First-principles data

With DFT-r2SCAN, we obtain for Ti2Zn3Sn in Pm a maximum local magnetic moment of 0.66 Bohr magnetons, a μ_0M_s of 0.00 T, an abs((N_↑ − N_↓)/(N_↑ + N_↓)) at EF of 0.00 % and an E(lowest non-FM order) − E(FM) of -6 meV per magnetic atom.